Simulation summary

Crystal	Space group	Case	Theory	Remark	Result	experiment
BaCu2P2	P4/nmm	-	HISS	-	volume 18 Å³ per atom	-
YCaTeSe	R3m, #160	-	PET-OMat-S (machine-learned potential)	-	formation energy from the elements -1.7 eV atom⁻¹	-
Sr6Te4SSe	C2/m, #12	-	r2SCAN meta-GGA	-	static εr 12	-
InAl5As3P3	P3m1	-1% biaxial strain in the (0001) plane	GFN1-xTB (tight binding)	-	E(ε) − E(0) 1.817 meV/atom; mean biaxial stress (tension positive) -1.337 GPa	-
TaMoIr2	Cmmm	-	PET-OMAD-S (machine-learned potential)	without LO-TO splitting	maximum zone-center phonon frequency (no LO-TO splitting) 214 cm⁻¹	-
Ti2NbCN2	Amm2, #38	-	DFT-LDA	doubtful: it includes the strain energy of another functional's geometry	formation energy from the elements -1.3 eV atom⁻¹	-
In2Rh3Sc2	R-3m, #166	-	DFT (PBEsol)	-	formation energy from the elements -0.7 eV atom⁻¹	-
ordered MgS0.5Te0.5	P3m1, #156	biaxial ε∥ = +2.25%, (0001) plane	r2SCAN meta-GGA	-	lowest zone-center optical phonon frequency (negative if imaginary) 70.18 cm⁻¹	-
AuAlSiSe4	I-4	-	r2SCAN+D3(BJ)+SOC	-	reciprocal of the direction-averaged inverse hole effective mass 1.076 mₑ	-
ScGaAl2N4	Cmmm	-1.2% uniaxial strain along [100]	TM	-	E(ε) − E(0) 1.789 meV/atom; uniaxial tensile stress (negative in compression) -4.784 GPa	-
GaLaSi2	P-3m1, #164	-	r2SCAN meta-GGA	-	electronic density of states near the Fermi level (within about 0.2 eV) 0.385 states/eV per atom	-
PtRu4Hf	F-43m, #216	fixed HfCo4Pt cell	r2SCAN meta-GGA	-	computed band gap 0.0 eV	-
GaCuRh2	Fm-3m, #225	-	r2SCAN meta-GGA	-	bulk modulus K 214 GPa	-
InNiAs	P4/nmm, #129	-	DFT (PBEsol)	-	volume 17 Å³ per atom	-
B4Sb3As	P-43m, #215	-	PET-MAD-S 1.6 (machine-learned potential)	-	Tr(κL)/3 at room temperature 161.1 W/m·K; κl,avg (300 K, no isotope scattering) 221.2 W/m·K	-
Ta3Si	Pm-3m, #221	-	r2SCAN meta-GGA	-	calculated density 14.18 g cm⁻³; average nearest-neighbor distance 2.870 Å; unit-cell edge length a 4.059 Å; ⟨dNN⟩ (Ta site, 12-fold coordination) 2.870 Å	Ta3Si (PTi3 type, P42/n): density 14.11 g/cm³
chlorofluoromethane	P21, #4	at 4 GPa	PBEsol+D3	-	lowest zone-center optical phonon frequency (negative if imaginary) 106.4 cm⁻¹	-
CuNiSb2	P-3m1, #164	-	DFT (PBEsol)	-	Debye characteristic temperature from elastic data 290.9 K	-
Ta3Ti5	P4/mmm	-	PET-MAD-S 1.6 (machine-learned potential)	-	volume 17 Å³ per atom	-
SrZnInCdGa	C2	-	HSE06 hybrid DFT	-	electronic density of states near the Fermi level (within about 0.4 eV) 0.373 states/eV per atom; highest Γ-point phonon frequency of the simulation cell 187.9 cm⁻¹; mixing enthalpy with respect to Imm2 SrZnInGa2 and Imm2 SrZnInCd2 35.21 meV/atom	-
MgBaAsF	P4/nmm, #129	fixed BaMgPF cell	HSE06 hybrid DFT	-	computed band gap 2.2 eV	-
MoGe	Cmcm, #63	fixed MoSi cell	r2SCAN meta-GGA	-	EPC constant λ 0.336; electron mean free path (EMFP) at room temperature 6.664 nm	-
CuGaCl4	I-4	+2% biaxial strain in the (001) plane, other dimensions held	HSE06 hybrid DFT	-	computed minimum direct band gap 3.898 eV	-
CuMoTi2	P4/mmm, #123	-	DFT (PBEsol)	-	electrical resistivity at 300 K 28 μΩ·cm	-